Calculated properties

| crystal | space group | system | method | D(E) averaged from about 0.2 eV below to about 0.2 eV above E$_{F}$ [states/eV per atom] |
|---|---|---|---|---|
| Ni2Se3 | R-3 | -1% biaxial strain in the (0001) plane | rMS-RPBEl | 0.592 |